crystal; symmetry; case; functional; result
NbPt2; Immm; +1.6% biaxial strain in the (001) plane, other dimensions held; HSE06; lowest zone-center optical phonon frequency (negative if imaginary) 98.52 1/cm
cesium palladium hydride (Cs₂PdH₆); #225; -; r²SCAN; "lowest zone-center optical phonon frequency (negative if imaginary) 57.52 1/cm; one-third of the trace of the high-frequency dielectric tensor 2.679; static refractive index n(0) averaged over directions 1.637; optical anisotropy Δn (ne − no) 0.000"
ruthenium aluminum silicide (Ru₂AlSi₂); #164; -; MACE-MPA-0 (machine-learned potential); lowest zone-center optical phonon frequency (negative if imaginary) 132.7 1/cm
BaMgPH; #186; -; r²SCAN; "lowest zone-center optical phonon frequency (negative if imaginary) 67.73 1/cm; one-third of the trace of the high-frequency dielectric tensor 6.071; static refractive index n(0) averaged over directions 2.464"